DFT results

formula; system; method; remark; segregation energy at the most favourable site relative to the corresponding bulk NiAl site, negative if bound [eV]
Mo substituting for Ni at the Σ3 (112)[1-10] symmetric tilt grain boundary in CsCl-type NiAl; 1.24 solute atoms per nm²; RPBE; not checked against measurements; -0.28